Calculated properties

With LAK on r2SCAN geometries, we obtain for a Zn atom (bonded to 4 O at 1.87 to 2.15 Å) in low-density a-InGaZnO4 model with ρ = 5.53 g·cm⁻³ (quenched sample no. 7, free of defects) (remark: such values missed their lab check; a learned potential made the glass) a ⁶⁷Zn quadrupole coupling constant (C_Q) of -31.8 MHz.
Calculations on a Zn atom (bonded to 4 O and 1 H; to 4 O without the defect; 2.03 Å from the defect) at an O vacancy holding one H (charge +1; as H on metal; the missing O was bonded to 2 Ga and 1 Zn; nearest metals Ga at 1.8 Å, Zn at 2.1 Å, Ga at 2.3 Å, Zn at 2.9 Å and In at 3.2 Å) in amorphous indium gallium zinc oxide with an atomic ratio of In:Ga:Zn = 2:1:2 with LAK on r2SCAN geometries (remark: such values missed their lab check; a learned potential made the glass) yield a ⁶⁷Zn quadrupole coupling constant (C_Q) of 40.8 MHz.
Calculations on a Zn atom (bonded to 4 O at 1.89 to 2.09 Å) in amorphous indium gallium zinc oxide with an atomic ratio of In:Ga:Zn = 1:2:1 (quenched sample no. 3, free of defects) with LAK on r2SCAN geometries (remark: such values missed their lab check; a learned potential made the glass) yield a ⁶⁷Zn quadrupole coupling constant (C_Q) of -19.5 MHz.
Calculations on a Zn atom (bonded to 4 O; 2.80 Å from the defect) at an O vacancy holding two H (charge +2; as one H on metal and a hydroxyl; the missing O was bonded to 1 In, 1 Ga and 2 Zn; nearest metals In at 2.0 Å, Zn at 2.2 Å, Zn at 2.4 Å, Ga at 2.6 Å and Zn at 3.5 Å) in amorphous indium gallium zinc oxide with an atomic ratio of In:Ga:Zn = 1:1:2 with HSE06 on r2SCAN geometries (remark: such values missed their lab check; a learned potential made the glass; includes a lasting rearrangement of the glass) yield a ⁶⁷Zn quadrupole coupling constant (C_Q) of 10.0 MHz.
With DFT (r2SCAN), we obtain for a Zn atom (bonded to 4 O; 3.63 Å from the defect) at an O vacancy (charge +2; the missing O was bonded to 2 In and 2 Zn; nearest metals Zn at 2.3 Å, In at 2.5 Å, In at 2.7 Å, Zn at 3.1 Å and Zn at 3.2 Å) in amorphous In-Zn-O with In:Zn = 1:1 (remark: such values missed their lab check; a learned potential made the glass) a ⁶⁷Zn quadrupole coupling constant (C_Q) of -21.2 MHz and an asymmetry parameter of the nuclear quadrupole interaction of 0.84.
Calculations on a Zn atom (bonded to 4 O; 2.53 Å from the defect) at an O vacancy holding one H (charge +1; as H on metal; the missing O was bonded to 1 In and 3 Zn; nearest metals Zn at 1.7 Å, Zn at 1.9 Å, In at 2.2 Å, Zn at 2.5 Å and Ga at 3.6 Å) in amorphous indium gallium zinc oxide with an atomic ratio of In:Ga:Zn = 1:1:4 with LAK on r2SCAN geometries (remark: such values missed their lab check; a learned potential made the glass) yield a ⁶⁷Zn quadrupole coupling constant (C_Q) of 26.8 MHz.
Calculations on a Zn atom (bonded to 4 O; 2.55 Å from the defect) at interstitial H (charge +1; as a hydroxyl; nearest metals Zn at 2.4 Å, Zn at 2.6 Å, In at 2.7 Å, In at 2.9 Å and Zn at 3.0 Å) in amorphous indium gallium zinc oxide with an atomic ratio of In:Ga:Zn = 5:1:6 with HSE06 on r2SCAN geometries (remark: such values missed their lab check; a learned potential made the glass) yield a ⁶⁷Zn quadrupole coupling constant (C_Q) of -25.7 MHz.
Calculations on a Zn atom (bonded to 4 O; to 5 O without the defect; 2.57 Å from the defect) at an O vacancy holding one H (charge -1; as H on metal; the missing O was bonded to 2 In and 1 Zn; nearest metals In at 1.6 Å, In at 2.1 Å, In at 2.2 Å, Zn at 2.6 Å and Zn at 3.1 Å) in amorphous indium gallium zinc oxide with an atomic ratio of In:Ga:Zn = 3:1:1 with LAK on r2SCAN geometries (remark: such values missed their lab check; a learned potential made the glass; it may ionize in a larger cell; metals trap two of the electrons, and in HSE06 such forms are almost never as stable as charge +1; the sign means little, as η is near 1) yield a ⁶⁷Zn quadrupole coupling constant (C_Q) of -23.6 MHz.
Calculations on a Zn atom (bonded to 4 O; 3.49 Å from the defect) at an O vacancy holding one H (charge -1; as H on metal; the missing O was bonded to 1 In, 1 Ga and 2 Zn; nearest metals Zn at 1.4 Å, Ga at 1.6 Å, Zn at 2.3 Å, In at 2.4 Å and Ga at 3.4 Å) in amorphous indium gallium zinc oxide with an atomic ratio of In:Ga:Zn = 1:3:2 with LAK on r2SCAN geometries (remark: such values missed their lab check; a learned potential made the glass; it may ionize in a larger cell; metals trap two of the electrons, and in HSE06 such forms are almost never as stable as charge +1) yield a ⁶⁷Zn quadrupole coupling constant (C_Q) of 20.1 MHz.
With HSE06 on r2SCAN geometries, we obtain for a Zn atom (bonded to 4 O; 3.51 Å from the defect) at an O vacancy (charge +2; the missing O was bonded to 2 In and 2 Ga; nearest metals Ga at 2.3 Å, In at 2.3 Å, Ga at 2.6 Å, In at 2.6 Å and In at 3.4 Å) in amorphous indium gallium zinc oxide with an atomic ratio of In:Ga:Zn = 4:2:3 (remark: such values missed their lab check; a learned potential made the glass) a ⁶⁷Zn quadrupole coupling constant (C_Q) of -22.0 MHz.
Calculations on a Zn atom (bonded to 4 O; 3.12 Å from the defect) at interstitial H (charge -1; as H on metal; nearest metals Ga at 1.6 Å, Ga at 2.1 Å, Ga at 2.9 Å, Zn at 3.1 Å and Zn at 3.2 Å) in amorphous Ga-Zn oxide (Ga:Zn = 2:1) with HSE06 on r2SCAN geometries (remark: such values missed their lab check; a learned potential made the glass; usually not the lowest form at this charge; includes a lasting rearrangement of the glass) yield a ⁶⁷Zn quadrupole coupling constant (C_Q) of -18.5 MHz.
With DFT (r2SCAN), we obtain for a Zn atom (bonded to 4 O; 3.07 Å from the defect) at interstitial H (charge -1; as a hydroxyl; nearest metals Ga at 2.5 Å, Ga at 2.6 Å, In at 2.8 Å, Ga at 3.1 Å and Ga at 3.1 Å) in amorphous indium gallium zinc oxide with an atomic ratio of In:Ga:Zn = 2:1:1 (remark: such values missed their lab check; a learned potential made the glass; it may ionize in a larger cell; metals trap two of the electrons, and in HSE06 such forms are almost never as stable as charge +1; includes a lasting rearrangement of the glass) a ⁶⁷Zn quadrupole coupling constant (C_Q) of 19.7 MHz and an asymmetry parameter of the nuclear quadrupole interaction of 0.65.
With DFT (r2SCAN), we obtain for a Zn atom (bonded to 5 O; 3.32 Å from the defect) at interstitial H (charge -1; as H on metal; nearest metals Zn at 1.7 Å, Zn at 1.7 Å, Ga at 2.6 Å, Zn at 2.7 Å and Ga at 3.0 Å) in amorphous indium gallium zinc oxide with an atomic ratio of In:Ga:Zn = 1:3:6 (remark: such values missed their lab check; a learned potential made the glass; usually not the lowest form at this charge) a ⁶⁷Zn quadrupole coupling constant (C_Q) of -22.5 MHz and an asymmetry parameter of the nuclear quadrupole interaction of 0.54.
With HSE06 on r2SCAN geometries, we obtain for a Zn atom (bonded to 4 O at 1.93 to 2.09 Å) in amorphous In-Zn-O with In:Zn = 2:1 (quenched sample no. 1, free of defects) (remark: such values missed their lab check; a learned potential made the glass) a ⁶⁷Zn quadrupole coupling constant (C_Q) of -22.4 MHz.
With LAK on r2SCAN geometries, we obtain for a Zn atom (bonded to 4 O; 2.45 Å from the defect) at interstitial H (charge +1; as a hydroxyl; nearest metals Zn at 2.4 Å, Zn at 2.4 Å, Zn at 2.4 Å, Zn at 2.5 Å and Zn at 2.5 Å) in amorphous In-Zn oxide (In:Zn = 1:5) (remark: such values missed their lab check; a learned potential made the glass) a ⁶⁷Zn quadrupole coupling constant (C_Q) of 7.9 MHz.
Calculations on a Zn atom (bonded to 5 O; 3.80 Å from the defect) at an O vacancy (charge 0; the missing O was bonded to 3 In and 1 Ga; nearest metals In at 2.0 Å, In at 2.1 Å, In at 2.3 Å, Ga at 2.6 Å and In at 3.5 Å) in amorphous indium gallium zinc oxide with an atomic ratio of In:Ga:Zn = 5:1:3 with LAK on r2SCAN geometries (remark: such values missed their lab check; a learned potential made the glass; it may ionize in a larger cell) yield a ⁶⁷Zn quadrupole coupling constant (C_Q) of -8.4 MHz.